Simulation summary

The (213) surface of TiFeAl2 (space group I4/mmm) was studied in r2SCAN (remark: perhaps lowered by a distortion), where its γ_surf equals 1.68 J/m^2. tetragonal AcAgOSe (001) (space group P4/nmm, tetragonal) was studied in r2SCAN, where its γ_surf equals 0.75 J/m^2.